{"compound": "CaMnAgGe2", "space_group": "F222", "method": "LDA", "remark": "doubtful: it includes the strain energy of another functional's geometry", "ΔE_mix vs. I4/mmm CaAg2Ge2 and I4/mmm CaMn2Ge2 [meV/atom]": -8.089}